Q: What does GGA-PBE give for the (001) surface of ordered Ge0.5Si0.5O2 (space group P21) (7.1 Å thin film)?
A: The E_vac − E_CBM is 5.3 eV.

Q: What does PW91 give for the (100) surface of YSc2InN4 (space group I-4m2) (6.9 Å film)?
A: The E_vac − E_CBM is 2.6 eV.